The removal of one surface atom as InCl3(g) on Cl adsorbed on clean InP(110), coverage 10.9 nm⁻² (A = 1.47 nm² per surface cell) was studied in RPBE//r2SCAN+rVV10 (remark: not checked against measurements; a rebuilt layer, which a real surface needn't reach; an upper bound), where its removal energy (at the easiest site found, with any ligands taken from the surface) equals 0.77 eV.

the gas-phase dissociative ionization e⁻ + Te(SiMe3) → Te + SiMe3⁺ + 2 e⁻ was studied in CCSD(T)//ωB97X-D3(BJ) (remark: not checked against measurements), where its thermochemical threshold energy at 0 K equals 9.10 eV.

Within r2SCAN, an In atom (bonded to 5 O; to 6 O without the defect; 2.57 Å from the defect) at an O vacancy holding two H (charge +2; as one H on metal and a hydroxyl; the missing O was bonded to 4 In; nearest metals In at 2.3 Å, In at 2.3 Å, In at 2.3 Å, In at 2.6 Å and Ga at 3.6 Å) in reduced-density amorphous InGaZnO4 (ρ = 5.53 g cm⁻³) (remark: not checked against measurements; a learned potential made the glass; without the cell's charged background, about 0.2 eV higher per unit of positive charge; with the core hole its sign may differ) is found to have an initial-state In 1s binding-energy shift (relative to its element's mean in the defect-free film) of 0.59 eV and an initial-state In 1s binding-energy shift (relative to the same atom without the defect) of 0.20 eV.

the gas-phase reaction Fe(MeCp)2 → Fe(MeCp) + MeCp was studied in a collision-limit estimate on CCSD(T)//PBE0-D3(BJ) (remark: not checked against measurements; a ground state's spin is unsure; a large T1 diagnostic), where its log10 of an upper bound on the high-pressure rate constant in s⁻¹ (200 °C) equals -31.6, its log10 of an upper bound on the high-pressure rate constant in s⁻¹ (300 °C) equals -22.1 and its log10 of an upper bound on the high-pressure rate constant in s⁻¹ (400 °C) equals -15.5.

the reaction OH* → H* + O* on Si-terminated tetragonal MoSi2(112) precovered with 12.1 O per nm² (lateral cell area: 1.24 nm²) was studied in rev-vdW-DF2 (remark: this method missed its lab check on clean surfaces' barriers; the surface itself rearranges; the layer rearranges into a higher form than its reference, and a lower one may exist; the layer has a lower arrangement that the search missed; the barrier may be too high, as the path starts above the reactants' lowest state; may include a further rebuilding of the surface), where its activation barrier from the adsorbed reactant equals 1.95 eV and its reverse activation barrier from the separately adsorbed products equals 1.24 eV.

Within r2SCAN+rVV10, the reaction ZrBr2* + F* + SiBr4(g) → ZrBr3* + SiFBr3(g) at a top Zr atom (originally bonded to already come out onto the surface, 6.4 Å from its site, and has 6 F) on fluorinated monoclinic ZrO2(-111), with 18.0 F per nm² (in a rebuilt form of the surface, 1.33 nm² cell) (remark: not checked against measurements; a state may be metastable; the surface has many rebuilt forms, and lower ones may exist; the surface is metastable, as it has a lower form) is found to have a reaction energy of the ligand's uptake of -0.31 eV.

one Pt atom on free-standing monolayer 1H-MoTe2 with one Te vacancy in the upper face (where it lands from below) was studied in r2SCAN+rVV10 (remark: this method missed its lab check), where its height above the sheet's mid-plane equals -2.86 Å.

A Si dangling bond (backed by three Si, a centre of the Pb family) near the interface of Si4O5N2 on Si(001) (0.9 Å into the Si from interface 1, total charge 0, reaction: Si• + HF → Si-F + H) was studied in r2SCAN+rVV10 (remark: one path at one site in one model; a route with other bond changes is lower; the released atom ends up bonded, not free; not checked against measurements), where its forward barrier equals 0.66 eV and its reverse barrier equals 1.28 eV.